Calculations on the reaction Mg* + iPrOH(g) → Mg(OiPr)* + H* (on O) at a top Mg atom (originally bonded to 5 O) on MgO(100) at zero adsorbate coverage (simulation cell with a 1.41 nm² cross-section parallel to the surface) with r²SCAN+rVV10 (remark: not checked against measurements; a state may be metastable) yield a reaction energy of the ligand's uptake of 0.33 eV.